{"compound": "C18H15NO5", "space_group": "Cc", "method": "r²SCAN with spin–orbit coupling", "magnitude of the valence-band spin splitting [meV]": 0.00, "CB spin splitting [meV]": 0.00}
{"compound": "CaTeO3", "space_group": "Pnma", "method": "r²SCAN with spin–orbit coupling", "magnitude of the valence-band spin splitting [meV]": 0.00, "valence-band spin-splitting constant [eV Å]": 0.00, "CB spin splitting [meV]": 0.00, "conduction-band spin-splitting constant α [eV Å]": 0.00}
{"compound": "SrB2Se6", "space_group": "Cmc2_1", "method": "r²SCAN with spin–orbit coupling", "magnitude of the valence-band spin splitting [meV]": 46, "CB spin splitting [meV]": 0.00}
{"compound": "C13H13NOS", "space_group": "P2_1", "method": "r²SCAN with spin–orbit coupling", "magnitude of the valence-band spin splitting [meV]": 0.00, "CB spin splitting [meV]": 0.00}
{"compound": "C21H14N2O", "space_group": "P2_1", "method": "r²SCAN with spin–orbit coupling", "magnitude of the valence-band spin splitting [meV]": 0.00, "CB spin splitting [meV]": 0.00}
{"compound": "C12H22N4O2", "space_group": "Fdd2", "method": "r²SCAN with spin–orbit coupling", "magnitude of the valence-band spin splitting [meV]": 0.00, "CB spin splitting [meV]": 0.00}
{"compound": "C6H7AuN4", "space_group": "P-1", "method": "r²SCAN with spin–orbit coupling", "magnitude of the valence-band spin splitting [meV]": 0.00, "valence-band spin-splitting constant [eV Å]": 0.00, "CB spin splitting [meV]": 0.00, "conduction-band spin-splitting constant α [eV Å]": 0.00}
{"compound": "minium (Pb3O4)", "method": "r²SCAN with spin–orbit coupling", "magnitude of the valence-band spin splitting [meV]": 0.00, "valence-band spin-splitting constant [eV Å]": 0.00, "CB spin splitting [meV]": 0.00, "conduction-band spin-splitting constant α [eV Å]": 0.00}
{"compound": "C10H16Br4Se", "space_group": "C2/c", "method": "r²SCAN with spin–orbit coupling", "magnitude of the valence-band spin splitting [meV]": 0.00, "valence-band spin-splitting constant [eV Å]": 0.00, "CB spin splitting [meV]": 0.00, "conduction-band spin-splitting constant α [eV Å]": 0.00}
{"compound": "CaPtO3", "space_group": "R-3", "method": "r²SCAN with spin–orbit coupling", "magnitude of the valence-band spin splitting [meV]": 0.00, "valence-band spin-splitting constant [eV Å]": 0.00, "CB spin splitting [meV]": 0.00, "conduction-band spin-splitting constant α [eV Å]": 0.00}
{"compound": "Rb3Li2F5", "space_group": "I4/mmm", "method": "r²SCAN with spin–orbit coupling", "magnitude of the valence-band spin splitting [meV]": 0.00, "valence-band spin-splitting constant [eV Å]": 0.00, "CB spin splitting [meV]": 0.00, "conduction-band spin-splitting constant α [eV Å]": 0.00}
{"compound": "Pt(NH3)2(OH)Cl·H2O", "space_group": "P2_1/c", "method": "r²SCAN with spin–orbit coupling", "magnitude of the valence-band spin splitting [meV]": 0.00, "valence-band spin-splitting constant [eV Å]": 0.00, "CB spin splitting [meV]": 0.00, "conduction-band spin-splitting constant α [eV Å]": 0.00}
{"compound": "LiICl6", "space_group": "C2/m", "method": "r²SCAN with spin–orbit coupling", "magnitude of the valence-band spin splitting [meV]": 0.00, "valence-band spin-splitting constant [eV Å]": 0.00, "CB spin splitting [meV]": 0.00, "conduction-band spin-splitting constant α [eV Å]": 0.00}
{"compound": "CsCuZnTe2", "space_group": "Cmme", "method": "r²SCAN with spin–orbit coupling", "magnitude of the valence-band spin splitting [meV]": 0.00, "valence-band spin-splitting constant [eV Å]": 0.00, "CB spin splitting [meV]": 0.00, "conduction-band spin-splitting constant α [eV Å]": 0.00}
{"compound": "SbS2", "space_group": "C2/m", "method": "r²SCAN with spin–orbit coupling", "magnitude of the valence-band spin splitting [meV]": 0.00, "valence-band spin-splitting constant [eV Å]": 0.00, "CB spin splitting [meV]": 0.00, "conduction-band spin-splitting constant α [eV Å]": 0.00}
{"compound": "NaCaLaH6", "space_group": "P3", "method": "r²SCAN with spin–orbit coupling", "magnitude of the valence-band spin splitting [meV]": 0.00, "CB spin splitting [meV]": 18}
{"compound": "AgBSe2", "space_group": "C2/c", "method": "r²SCAN with spin–orbit coupling", "magnitude of the valence-band spin splitting [meV]": 0.00, "valence-band spin-splitting constant [eV Å]": 0.00, "CB spin splitting [meV]": 0.00, "conduction-band spin-splitting constant α [eV Å]": 0.00}
{"compound": "TlCaGaO4", "space_group": "Cmcm", "method": "r²SCAN with spin–orbit coupling", "magnitude of the valence-band spin splitting [meV]": 0.00, "valence-band spin-splitting constant [eV Å]": 0.00, "CB spin splitting [meV]": 0.00, "conduction-band spin-splitting constant α [eV Å]": 0.00}
{"compound": "C14H10HgN6S2", "space_group": "C2/c", "method": "r²SCAN with spin–orbit coupling", "magnitude of the valence-band spin splitting [meV]": 0.00, "valence-band spin-splitting constant [eV Å]": 0.00, "CB spin splitting [meV]": 0.00, "conduction-band spin-splitting constant α [eV Å]": 0.00}
{"compound": "SrGeF4", "space_group": "P4/nmm", "method": "r²SCAN with spin–orbit coupling", "magnitude of the valence-band spin splitting [meV]": 0.00, "valence-band spin-splitting constant [eV Å]": 0.00, "CB spin splitting [meV]": 0.00, "conduction-band spin-splitting constant α [eV Å]": 0.00}
{"compound": "AgHgSI", "space_group": "Pmma", "method": "r²SCAN with spin–orbit coupling", "magnitude of the valence-band spin splitting [meV]": 0.00, "valence-band spin-splitting constant [eV Å]": 0.00, "CB spin splitting [meV]": 0.00, "conduction-band spin-splitting constant α [eV Å]": 0.00}
{"compound": "C34H26", "space_group": "P-1", "method": "r²SCAN with spin–orbit coupling", "magnitude of the valence-band spin splitting [meV]": 0.00, "valence-band spin-splitting constant [eV Å]": 0.00, "CB spin splitting [meV]": 0.00, "conduction-band spin-splitting constant α [eV Å]": 0.00}
{"compound": "Fr2MgSe2", "space_group": "Ibam", "method": "r²SCAN with spin–orbit coupling", "magnitude of the valence-band spin splitting [meV]": 0.00, "valence-band spin-splitting constant [eV Å]": 0.00, "CB spin splitting [meV]": 0.00, "conduction-band spin-splitting constant α [eV Å]": 0.00}
{"compound": "BaAl2TiO6", "space_group": "C2/c", "method": "r²SCAN with spin–orbit coupling", "magnitude of the valence-band spin splitting [meV]": 0.00, "valence-band spin-splitting constant [eV Å]": 0.00, "CB spin splitting [meV]": 0.00, "conduction-band spin-splitting constant α [eV Å]": 0.00}